r²SCAN gives diffusion of interstitial Zn in Nb4N3 (niobium nitride) (space group I4/mmm) (remark: not checked against measurements; a lower path may be missing) an activation energy for migration within the (001) plane of 3.52 eV, an upper bound on the barrier to 3D long-range migration, Em of 4.45 eV and a formation energy of the highest transition state for Zn migration, referenced to bulk Zn of 7.27 eV.